First-principles data

[r²SCAN] L12 PtFe₃, +1.2% biaxial strain in the (001) plane: density of states within about 0.2 eV of the Fermi level = 0.880 states/eV per atom, mean Fermi velocity = 3.319 10⁵ m/s, spin polarisation near the Fermi level = -73.27 %, largest spin moment on one atom = 3.008 μB; vs lab value: unstrained PtFe3 (ordered fcc, Pm-3m): ordered moment = 2.7 μB (for Fe)
[PBE+D3(BJ)-ATM+SOC] gallium aluminum arsenide GaAl₂As₃ in No. 156: volume = 22.8 Å³/atom